Calculated properties

According to AM05, Ti10SiGe (C2/m) has a density of electronic states g(E) within roughly 0.4 eV on either side of the Fermi level of 1.309 states/eV per atom.
At the r²SCAN level, Cl substituting for O (site 1 of 2) in LaCoO3 (Pnma) (4.17% Cl) shows a density of electronic states g(E) within roughly 0.4 eV on either side of the Fermi level of 0.313 states/eV per atom, a spin polarisation near the Fermi level of -38.97 %, a net spin magnetic moment per cell of 15.6 Bohr magnetons and a largest local spin magnetic moment μ_spin of 2.638 Bohr magnetons.
According to PBEsol, a neutral Ca monovacancy in ZnLaCa (I4mm) (27-atom cell) has a density of electronic states g(E) within roughly 0.4 eV on either side of the Fermi level of 1.059 states/eV per atom.
According to PBEsol, a substitutional Co dopant in body-centered cubic gold (6.25% Co) has a density of electronic states g(E) within roughly 0.4 eV on either side of the Fermi level of 0.485 states/eV per atom, a spin polarisation near the Fermi level of -39.71 %, a net spin magnetic moment per cell of 1.521 Bohr magnetons and a largest local spin magnetic moment μ_spin of 1.724 Bohr magnetons.